DFT results

N12 gives the (1 1 0) Ca<sub>4</sub>AgCuN<sub>2</sub> surface (space group Amm2) (7.1-Å-thick slab) (remark: doubtful: it includes the strain energy of another functional's geometry) a surface formation energy of 1.1 J/m^2.
GGA-PBEsol predicts that SrGaBi (space group Pnma) (remark: without LO-TO splitting) has a maximum zone-center phonon frequency (no LO-TO splitting) of 187 cm^-1.
GGA-PBEsol predicts that a neutral native palladium interstitial in CaLaPd<sub>5</sub>As<sub>2</sub> (space group P4/mmm) (36-atom host supercell) has a DOS within ~0.4 eV of E<sub>F</sub> of 0.378 states/eV per atom.
vdW-DF3-opt1 gives a neutral N vacancy (site 1 of 7) in Ga6AlN7 (space group Cm) (28-atom cell, from the pure elements) (remark: doubtful: it includes the strain energy of another functional's geometry) a formation enthalpy of 3.8 eV.
HSE gives the (1 0 0) RhCo<sub>5</sub>Ni<sub>2</sub> surface (space group Pmmn) (10.1-Å-thick slab) (remark: doubtful: the cells may be in different spin or electronic states, so their differences needn't come from the stated change) a magnetization M of 1.6 μ_B/atom.
rev-vdW-DF2 predicts that the (010) surface of Sc3TeSe (space group P21/m) (7.8 Å film) has a DOS within ~0.2 eV of E<sub>F</sub> of 1.217 states/eV per atom.
optB88-vdW predicts that the (0 1 0) AgGa<sub>4</sub>Al<sub>3</sub> surface (space group C2/m) (4.3-Å-thick slab) (remark: doubtful: it includes the strain energy of another functional's geometry) has a surface formation energy of 0.7 J/m^2.
r²SCAN predicts that the (1 0 0) PdZn<sub>3</sub> surface (space group I4/mmm) (7.5-Å-thick slab) has a DOS within ~0.2 eV of E<sub>F</sub> of 0.341 states/eV per atom.